Q: What does PBEsol ΔSCF on r²SCAN+rVV10 geometries give for a surface O atom (bonded to Hf, and to Cl of the adsorbate; 0.6 Å above the adsorbate-free surface's top heavy atom) beside reacted ClF3 (split into ClF (on O) and 2 × F (on Hf)) on clean m-HfO₂(001) (adsorbed at a surface density of 0.95 × 10¹⁴ per cm²) (remark: its lab check passed, but had no case like this; the surface is metastable, as it has a lower form; other products may be lower)?
A: The O 1s binding energy (referenced to the vacuum level of the adsorbate-free surface, calibrated to one measured line) is 538.31 eV and the O 1s binding energy shift relative to the substrate peak is 2.13 eV.